DFT results

Crystal, Symmetry, Case, Functional, Remark, E_vac − E_VBM [eV]
hafnium pentatelluride, Cm, "ultrathin sheet, 1 layer thick", LDA, doubtful, 4.81
ordered Cs₀.₆Rb₀.₄I, -, "slab cut parallel to the (100) plane, approximately 8 Å thick, {211} in cubic notation, with thallium replacing the outermost cesium", sX-LDA, -, 5.93
Rb₂NbO₃F, -, "slab cut parallel to the (100) plane, thickness ≈ 10 Å, Na substituted for the outermost Rb", PBEsol, -, 4.79
ordered In₀.₂Ga₀.₈P₀.₂Sb₀.₈(112̄0) surface, R3m, 4.3 Å slab, BLYP, -, 4.53
K2NaScF6, -, "(100) film, about 12 Å thick", HSE06, -, 8.22
BaV₂CoO₈(101̄0) surface, P3̄, 13.4 Å slab, r2SCAN+rVV10, doubtful, 6.93
lead hexafluorozirconate, -, "slab cut parallel to the (110) plane, thickness ≈ 9 Å, Br substituted for the outermost F", PBEsol, -, 7.14
Fr₂HgF₂Cl₂(100) surface, I4/mmm, 9.9 Å slab, r2SCAN+D3(BJ)-ATM, -, 5.64
Cs₂LiSb(010) surface, Cmcm, 21.8 Å slab, rev-vdW-DF2, -, 2.60
ScCuSSe(100) surface, C2/m, 12.4 Å slab, r2SCAN, -, 4.88
platinum diselenide, -, ultrathin sheet, PBEsol, -, 5.69
K₂HfH₆(101̄0) surface, P6̄2m, 10.9 Å slab, r2SCAN, -, 4.07
RbIn₄I₅(110) surface, I4/m, 7.7 Å slab, r2SCAN, -, 5.41
potassium dititanate(010) surface, C2/m, 7.5 Å slab, vdW-DF3-opt1, -, 5.61
Li₂PdBr₆, P3̄1m, "ultrathin sheet, 4 layers thick", vdW-DF2, -, 7.28
rhombohedral chromium trichloride, -, "ultrathin sheet, 2 layers thick", LDA, -, 6.62
HfSeHBr, R3m, "ultrathin sheet, 2 layers thick", HISS+SOC, doubtful, 6.80
NbOBr2, C2, "sheet, 2 layers", LDA, -, 5.84
TlAlPo2, I4/mcm, "(101) surface, 8.1 Å film", HSE06, -, 4.95
Pb4SnSe2Te3, Cm, "(010) surface, 8.9 Å film", r2SCAN, -, 4.79
Ba₂SnTe₃(001) surface, C2/c, 4.5 Å slab, HSE06, -, 4.21
ZnIn₂SnSb₄(100) surface, I4̄2m, 16.0 Å slab, MS0, -, 4.96
SnPtO₄, -, ultrathin sheet, r2SCAN, -, 7.69
Pb3SnS4, P21/m, "(010) surface, 8.3 Å film", SCAN+rVV10, -, 4.86
beryllium diphosphide(001) surface, P4₁2₁2, 4.2 Å slab, PBEsol, -, 5.48
BeZnS₂(100) surface, Pna2₁, 6.2 Å slab, HISS, -, 7.33
Lu₂TlF₇(100) surface, Cmmm, 3.4 Å slab, HISS, -, 10.18
AgBiF₄(110) surface, I4₁md, 10.8 Å slab, HLE17, -, 8.91
Rb₂Te₅(110) surface, C2/m, 6.7 Å slab, optB88-vdW, -, 3.89
GeAsSe, -, ultrathin sheet, PBEsol, -, 4.68
Cu₂MoBr₆, -, ultrathin sheet, HSE06, -, 6.68
Te₂As₂Se, R3̄m, "ultrathin sheet, 1 layer thick", LAK, -, 4.77